First-principles data

Within LAK, O6 Pb2 Sn1 Zr1 [I4mm, No. 107] is found to have a mean atomic volume of 14.6 Å³ per atom.
Within optB88-vdW, InGa3SeS3 [P3m1] (-3% uniaxial strain along [0001]) is found to have a computed minimum direct energy gap of 0.569 eV.